First-principles data

With optB88-vdW, we obtain for a neutral Ca antisite on the Au site in CaPtAuAl2 (P4/nmm, no. 129) (30-atom supercell, elemental reference states) (remark: doubtful: it includes the strain energy of another functional's geometry) a formation energy of 1.6 eV. Calculations on the (110) LiZrPtGa surface (F-43m, no. 216) (thickness t = 6.7 Å) with PBEsol yield a work function of 3.4 eV. Calculations on the (11-20) surface of CrIr2Pd (R-3m) (8.0 Å film) with HSE06 yield a density of states within about 0.2 eV of the Fermi level of 0.537 states/eV per atom. Calculations on a (001)-oriented film of RbAgS3 (film thickness ~10 Å, plane indexed on the ordered lattice, O replacing the outermost S atoms) with r²SCAN yield an electron affinity of 2.8 eV. With SOGGA, we obtain for Al substituting for Mg in SrMg2Rh2 (I4/mmm) (1 in 10) a density of states within about 0.4 eV of the Fermi level of 0.458 states/eV per atom. With r²SCAN, we obtain for the (10-10) face of Cs2PbCl6 (caesium hexachloroplumbate(IV)) (P-3m1, no. 164) (thickness t = 12.6 Å) a surface energy of 0.1 J/m². With PBEsol, we obtain for substitutional P on the O site (site 1 of 3) in hexagonal perovskite Ba5Ta4O15 (1 in every 15 substituted) a substitution energy of 6.8 eV. Calculations on Y2Au2ZnHg2 (Cm) with r²SCAN yield a formation energy of -0.6 eV per atom. With rVV10, we obtain for W substituting for Mo (site 1 of 3) in Mo2STe3 (P-6m2) (1 in 12) a substitution energy of 0.2 eV. Calculations on K5H4F (Immm, no. 71) with r²SCAN+D3(BJ) yield a theoretical widest gap near the Fermi level of 4.088 eV and a theoretical gap between filled and empty levels of 4.088 eV. With HSE06, we obtain for the (111) Cs2PoAt6 surface (Fm-3m, no. 225) (thickness t = 6.9 Å) a surface energy of 0.0 J/m². Calculations on As substituting for Si (site 1 of 2) in keatite (SiO2) (P43212) (1 in 12) with N12 yield a substitution energy of 6.9 eV. Calculations on Y2Co3AlGe4 (P-4m2) with PBEsol yield a density of states within about 0.4 eV of the Fermi level of 0.672 states/eV per atom, a spin polarisation near the Fermi level of -1.63 % and a largest spin moment on one atom of 0.068 μB. Calculations on Ti4CoAg (P4/mmm, no. 123) with r²SCAN yield a volume of 16 Å³ per atom. Calculations on the (10-10) surface of Hf6ZnSn2 (P-62m) (19.8 Å film) with r²SCAN+SOC yield a theoretical band gap of 0.0 eV. Calculations on the (110) V3Ir surface (Fm-3m, no. 225) (thickness t = 6.3 Å) with GAM yield a work function of 4.5 eV. With HSE06, we obtain for Pd2ZnIn2 (P4/mbm, no. 127) (remark: doubtful: it includes the strain energy of another functional's geometry) a formation energy of -0.6 eV per atom. Calculations on Cd2Sn2P3As (C2, no. 5) with LDA (remark: doubtful: it includes the strain energy of another functional's geometry) yield a formation energy of -0.1 eV per atom. With r²SCAN, we obtain for substitutional Al on the Mg site in MgYCu (Pbcm, no. 57) (1 in every 8 substituted) a lattice constant a of 5.445 Å, a lattice constant b of 8.146 Å, a lattice constant c of 5.666 Å, a mean distance from the doped site to its 6 nearest neighbours of 2.771 Å and a change in volume per atom of -1.373 %. Calculations on the (110) TiTaMo2 surface (P4mm, no. 99) (thickness t = 4.4 Å) with r²SCAN yield a mean distance to the nearest neighbour of 2.534 Å, a distance between the film's outermost nuclei of 2.042 Å and a shortest distance between two atoms of 2.502 Å. With r²SCAN, we obtain for LaYMg5Cd (P4/mmm, no. 123) a density of 3.878 g/cm³, a mean distance to the nearest neighbour of 3.156 Å, a lattice constant a of 5.173 Å, a lattice constant c of 7.389 Å, a mean distance from Cd to its 8 nearest neighbours of 3.134 Å and a mean distance from Mg to its 8 nearest neighbours of 3.188 Å. Calculations on the (110) Ca4In2O surface (I4_1/amd, no. 141) (thickness t = 8.6 Å) with r²SCAN yield a surface energy of 0.9 J/m². Calculations on MgPtSn (P-62m, no. 189) with LDA yield a density of states within about 0.4 eV of the Fermi level of 0.363 states/eV per atom. With r²SCAN+D3(BJ)-ATM, we obtain for Cs3Y3Zn3BiSe8 (Cmcm) (far pair) (remark: doubtful) a theoretical widest gap near the Fermi level of 1.571 eV.